Computed values

According to r2SCAN shifted to the HSE06 gap, Na6AlF12 [R-3] has a RI at 589 nm (polarization ⊥ c) of 1.46 and a refractive index along the c axis at 589 nm of 1.47.

According to r2SCAN+rVV10 shifted to the HSE06 gap, C₄H₁₄F₄N₂O₂V [P1̄, No. 2] has a refractive index at 589 nm in a direction 25° from the b axis of 1.55, a n (λ = 589 nm, E at 42° to c) of 1.56 and a n (λ = 589 nm, E at 15° to a) of 1.65.